{"formula": "AlN(10-10), with one NH2 on each top Al and one H on each top N, after replacing 4.3 NH2 per nm² by F", "case": "0.93 nm² cell", "xc": "r2SCAN+rVV10", "remark": "from a provisional projection", "mean ICOHP of the intact back bonds to N before the modification (surface Al bonded to 1 F of the added atoms) [eV]": -5.41, "mean ICOHP of the intact back bonds to N after the modification (surface Al bonded to 1 F of the added atoms) [eV]": -5.51}